Calculated properties

Q: What does VASP (PBEsol with hybrid band edges) give for Ga-doped Ge (10^18.5 cm⁻³) grown at 700 °C?
A: The log10 of the holes per cm³ is 18.50, the acceptor level is 0.00817 eV, the log10 of the solubility per cm³ is 20.49 and the supersaturation is -0.877 eV.